| Crystal | Case | Theory | Remark | Result |
|---|---|---|---|---|
| HfO2:Ba (Pca2₁, 3.12% cation-site substitution, 1.56% of O sites vacant for charge balance) | (001) film at 0% biaxial strain, one quasi-random Hf31BaO63 cell, uniform polarization reversal through the tetragonal structure | r2SCAN+rVV10 | not checked against measurements; the tetragonal structure is distorted | energy barrier for polarization reversal 78.7 meV per formula unit; total energy change on polarization reversal with the dopant configuration frozen 53.9 meV per formula unit; Ps = ΔP/2 along the c axis 48.6 μC/cm2 |
| polar orthorhombic (Pca21) HfO2 with C on 3.12% of the cation sites | stress-free, one quasi-random Hf31CO64 cell, uniform polarization reversal with the polar and spacer layers swapping roles | r2SCAN meta-GGA | not checked against measurements | energy barrier for polarization reversal 79.1 meV per formula unit; total energy change on polarization reversal with the dopant configuration frozen 56.3 meV per formula unit; Ps = ΔP/2 along the c axis 45.4 μC/cm2 |
| wurtzite ZnO with Mg on 33.3% of the cation sites | (0001) film at +1% biaxial strain, one quasi-random Zn32Mg16O48 cell, lowest unconstrained path found for polarization reversal in 48 formula units | DFT-LDA | not checked against measurements | energy barrier for polarization reversal 56.4 meV per formula unit |
| wurtzite GaN doped with 41.7% Sc on the cation sites | (0001) film at +3% biaxial strain, one quasi-random Ga28Sc20N48 cell, uniform polarization reversal through the layered hexagonal structure | r2SCAN+rVV10 | not checked against measurements | energy barrier for polarization reversal 117.1 meV per formula unit; total energy change on polarization reversal with the dopant configuration frozen -1.3 meV per formula unit |
| wurtzite Al0.67Sc0.33N doped with 8.33% Y on the cation sites | (0001) film at +2% biaxial strain, one quasi-random Al28Sc16Y4N48 cell, uniform polarization reversal through the layered hexagonal structure | HSE06 on r2SCAN+rVV10 geometries | not checked against measurements | energy barrier for polarization reversal 115.9 meV per formula unit |
| polar orthorhombic (Pca21) Hf0.25Zr0.75O2 with Ce on 6.25% of the cation sites | stress-free, one quasi-random Zr23Hf7Ce2O64 cell, lowest unconstrained path found for polarization reversal in 32 formula units | DFT (PBEsol) | not checked against measurements; its saddle is one of uniform reversal | energy barrier for polarization reversal 36.3 meV per formula unit |
| wurtzite GaN with Gd on 33.3% of the cation sites | stress-free, one quasi-random Ga32Gd16N48 cell, lowest unconstrained path found for polarization reversal in 48 formula units | HSE06 on r2SCAN+rVV10 geometries | not checked against measurements | energy barrier for polarization reversal 39.2 meV per formula unit |
| ZrO2:Y (Pca2₁, 6.25% cation-site substitution, 1.56% of O sites vacant for charge balance) | (111) film at 0% biaxial strain, one quasi-random Zr30Y2O63 cell, uniform polarization reversal with the polar and spacer layers swapping roles | r2SCAN meta-GGA | not checked against measurements | energy barrier for polarization reversal 32.1 meV per formula unit; total energy change on polarization reversal with the dopant configuration frozen 15.4 meV per formula unit; Ps = ΔP/2 along the c axis 45.6 μC/cm2 |
| wz-AlN:Mg,Hf with 12.5% Mg and 12.5% Hf as percentages of all cation sites | stress-free, one quasi-random Al36Mg6Hf6N48 cell, uniform polarization reversal through the layered hexagonal structure | r2SCAN+rVV10 | not checked against measurements | energy barrier for polarization reversal 116.4 meV per formula unit; total energy change on polarization reversal with the dopant configuration frozen -6.6 meV per formula unit; Ps = ΔP/2 along the c axis 118.7 μC/cm2 |
| polar Pca2₁ orthorhombic HfO2 | (101) film at +2% biaxial strain, uniform polarization reversal through the tetragonal structure | r2SCAN+rVV10 | not checked against measurements | energy barrier for polarization reversal 64.5 meV per formula unit; Ps = ΔP/2 along the c axis 48.7 μC/cm2; out-of-plane component of the spontaneous polarization (Ps) 34.4 μC/cm2 |
| polar orthorhombic (Pca21) HfO2 with Lu on 6.25% of the cation sites and compensating vacancies on 1.56% of the O sites | stress-free, one quasi-random Hf30Lu2O63 cell, lowest unconstrained path found for polarization reversal in 32 formula units | DFT-LDA | not checked against measurements | energy barrier for polarization reversal 52.0 meV per formula unit |
| silicon-doped wurtzite GaN (12.5% of the cation sites) with 4.17% compensating cation vacancies | stress-free, one quasi-random Ga40Si6N48 cell, uniform polarization reversal through the layered hexagonal structure | DFT-LDA | not checked against measurements | energy barrier for polarization reversal 422.9 meV per formula unit; total energy change on polarization reversal with the dopant configuration frozen 8.5 meV per formula unit; Ps = ΔP/2 along the c axis 139.2 μC/cm2 |
| Zn0.67Mg0.33O in the wurtzite structure with 6.25% of its O atoms removed without charge compensation | stress-free, one quasi-random Zn32Mg16O45 cell, uniform polarization reversal through the layered hexagonal structure | DFT (PBEsol) | not checked against measurements | energy barrier for polarization reversal 68.9 meV per formula unit; total energy change on polarization reversal with the dopant configuration frozen 0.3 meV per formula unit; Ps = ΔP/2 along the c axis 83.7 μC/cm2 |
| ZrO2:Gd (Pca2₁, 6.25% cation-site substitution, 1.56% of O sites vacant for charge balance) | (001) film at +2% biaxial strain, one quasi-random Zr30Gd2O63 cell, uniform polarization reversal with oxygen crossing the cation planes, through Pbcm | r2SCAN meta-GGA | not checked against measurements | energy barrier for polarization reversal 168.5 meV per formula unit; total energy change on polarization reversal with the dopant configuration frozen 13.7 meV per formula unit; Ps = ΔP/2 along the c axis 71.7 μC/cm2 |
| La–Ce co-doped polar o-phase HfO2 (Pca2_1) with La on 6.25% and Ce on 3.12% of cation sites, compensated by vacancies on 1.56% of O sites | stress-free, one quasi-random Hf29La2CeO63 cell, uniform polarization reversal with the polar and spacer layers swapping roles | DFT (PBEsol) | not checked against measurements; another path to the same state is lower | energy barrier for polarization reversal 78.5 meV per formula unit |
| wurtzite AlN doped with 50% Sc on the cation sites | (0001) film at +2% biaxial strain, one quasi-random Al24Sc24N48 cell, uniform polarization reversal through the layered hexagonal structure | r2SCAN meta-GGA | not checked against measurements | energy barrier for polarization reversal 28.5 meV per formula unit; total energy change on polarization reversal with the dopant configuration frozen 1.2 meV per formula unit |
| wurtzite ZnO doped with 50% Mg on the cation sites | (0001) film at +1% biaxial strain, one quasi-random Zn24Mg24O48 cell, uniform polarization reversal through the layered hexagonal structure | HSE06 on r2SCAN+rVV10 geometries | not checked against measurements | energy barrier for polarization reversal 151.6 meV per formula unit |
| polar orthorhombic (Pca21) HfO2 with Al on 6.25% of the cation sites, Ti on 3.12% of the cation sites and compensating vacancies on 1.56% of the O sites | stress-free, one quasi-random Hf29Al2TiO63 cell, uniform polarization reversal through the tetragonal structure | DFT-LDA | not checked against measurements; the tetragonal structure is distorted | energy barrier for polarization reversal 66.8 meV per formula unit; total energy change on polarization reversal with the dopant configuration frozen 40.2 meV per formula unit; Ps = ΔP/2 along the c axis 49.0 μC/cm2 |
| wurtzite AlN doped with 16.7% La on the cation sites | (0001) film at +3% biaxial strain, one quasi-random Al40La8N48 cell, lowest unconstrained path found for polarization reversal in 48 formula units | r2SCAN meta-GGA | not checked against measurements | energy barrier for polarization reversal 32.7 meV per formula unit |
| wurtzite GaN doped with 4.17% B on the cation sites | (0001) film at 0% biaxial strain, one quasi-random Ga46B2N48 cell, lowest unconstrained path found for polarization reversal in 48 formula units | r2SCAN+rVV10 | not checked against measurements | energy barrier for polarization reversal 115.8 meV per formula unit |
| polar Pca2₁ orthorhombic Hf0.5Zr0.5O2 | (111) film at -3% biaxial strain, one quasi-random Hf16Zr16O64 cell, uniform polarization reversal through the tetragonal structure | r2SCAN+rVV10 | not checked against measurements; the tetragonal structure is distorted | energy barrier for polarization reversal 40.1 meV per formula unit; Ps = ΔP/2 along the c axis 60.0 μC/cm2; out-of-plane component of the spontaneous polarization (Ps) 36.2 μC/cm2 |
| polar orthorhombic (Pca21) HfO2 with Si on 6.25% of the cation sites | (001) film at +1% biaxial strain, one quasi-random Hf30Si2O64 cell, uniform polarization reversal with the polar and spacer layers swapping roles | r2SCAN+rVV10 | not checked against measurements; the polar phase is strongly distorted; the path passes a structure below both polar states | energy barrier for polarization reversal 10.3 meV per formula unit |
| ZrO2:Sc (Pca2₁, 6.25% cation-site substitution, 1.56% of O sites vacant for charge balance) | (001) film at +3% biaxial strain, one quasi-random Zr30Sc2O63 cell, uniform polarization reversal with oxygen crossing the cation planes, through Pbcm | HSE06 on r2SCAN+rVV10 geometries | not checked against measurements | energy barrier for polarization reversal 188.5 meV per formula unit |
| wurtzite GaN doped with 50% Sc on the cation sites | (0001) film at +1% biaxial strain, one quasi-random Ga24Sc24N48 cell, lowest unconstrained path found for polarization reversal in 48 formula units | DFT-LDA | not checked against measurements | energy barrier for polarization reversal 46.6 meV per formula unit |
| wurtzite Al0.75Sc0.25N with Ga on 33.3% of the cation sites | stress-free, one quasi-random Al20Ga16Sc12N48 cell, lowest unconstrained path found for polarization reversal in 48 formula units | r2SCAN meta-GGA | not checked against measurements | energy barrier for polarization reversal 81.9 meV per formula unit |
| Hf0.5Zr0.5O2:Ni (Pca2₁, 6.25% cation-site substitution, 3.12% of O sites vacant for charge balance) | stress-free, one quasi-random Hf15Zr15Ni2O62 cell, uniform polarization reversal through the tetragonal structure | DFT (PBEsol) | not checked against measurements; the tetragonal structure is distorted | energy barrier for polarization reversal 48.1 meV per formula unit; total energy change on polarization reversal with the dopant configuration frozen 9.4 meV per formula unit; Ps = ΔP/2 along the c axis 45.9 μC/cm2 |
| wz-GaN:Zn,Nb with 4.17% Zn and 2.08% Nb as percentages of all cation sites | stress-free, one quasi-random Ga45Zn2NbN48 cell, lowest unconstrained path found for polarization reversal in 48 formula units | DFT (PBEsol) | not checked against measurements | energy barrier for polarization reversal 109.2 meV per formula unit |
| polar orthorhombic (Pca21) Hf0.25Zr0.75O2 with Ge on 6.25% of the cation sites | stress-free, one quasi-random Zr23Hf7Ge2O64 cell, uniform polarization reversal with oxygen crossing the cation planes, through Pbcm | r2SCAN meta-GGA | not checked against measurements | energy barrier for polarization reversal 168.2 meV per formula unit; total energy change on polarization reversal with the dopant configuration frozen -0.1 meV per formula unit; Ps = ΔP/2 along the c axis 79.3 μC/cm2 |
| Hf0.5Zr0.5O2:Gd (Pca2₁, 6.25% cation-site substitution, 1.56% of O sites vacant for charge balance) | (111) film at -2% biaxial strain, one quasi-random Hf15Zr15Gd2O63 cell, uniform polarization reversal with oxygen crossing the cation planes, through Pbcm | HSE06 on r2SCAN+rVV10 geometries | not checked against measurements | energy barrier for polarization reversal 157.4 meV per formula unit |
| Hf0.5Zr0.5O2:Sm (Pca2₁, 6.25% cation-site substitution, 1.56% of O sites vacant for charge balance) | stress-free, one quasi-random Hf15Zr15Sm2O63 cell, uniform polarization reversal with the polar and spacer layers swapping roles | DFT-LDA | not checked against measurements | energy barrier for polarization reversal 42.7 meV per formula unit; total energy change on polarization reversal with the dopant configuration frozen 21.6 meV per formula unit; Ps = ΔP/2 along the c axis 50.5 μC/cm2 |
| polar orthorhombic (Pca21) Hf0.5Zr0.5O2 with Ga on 6.25% of the cation sites and compensating vacancies on 1.56% of the O sites | (111) film at 0% biaxial strain, one quasi-random Hf15Zr15Ga2O63 cell, uniform polarization reversal through the tetragonal structure | DFT-LDA | not checked against measurements; the tetragonal structure is distorted | energy barrier for polarization reversal 44.5 meV per formula unit; total energy change on polarization reversal with the dopant configuration frozen 36.3 meV per formula unit; Ps = ΔP/2 along the c axis 48.0 μC/cm2 |
| Hf0.5Zr0.5O2:Mg (Pca2₁, 3.12% cation-site substitution, 1.56% of O sites vacant for charge balance) | (001) film at 0% biaxial strain, one quasi-random Zr16Hf15MgO63 cell, uniform polarization reversal through the tetragonal structure | r2SCAN+rVV10 | not checked against measurements | energy barrier for polarization reversal 51.3 meV per formula unit; total energy change on polarization reversal with the dopant configuration frozen 10.5 meV per formula unit; Ps = ΔP/2 along the c axis 49.7 μC/cm2 |